Calculated properties

When the PtSi–AlGaSb2 (001) interface is calculated with r²SCAN, the interfacial energy σ is 0.369 J/m².
We ran r²SCAN on the Er3Si5–AlAs (001) interface and found that its interfacial energy σ is 0.117 J/m².
When Ti5Si3 on GaSb(001) is calculated with r²SCAN, the interfacial energy σ is 1.02 J/m².
We ran r²SCAN on the Lu3Si5–InGaP2 (001) interface and found that its interfacial energy σ is 0.0110 J/m².
When the Ti5Si3–CdS (0001) interface is calculated with r²SCAN, the interfacial energy σ is -0.374 J/m².
We ran r²SCAN on the W–CdZnTe2 (001) interface and found that its interfacial energy σ is 2.09 J/m².
When the Be–Si (110) interface is calculated with r²SCAN, the interfacial energy σ is 1.62 J/m².
We ran r²SCAN on In on Cd2SeTe(110) and found that its interfacial energy σ is 0.0868 J/m².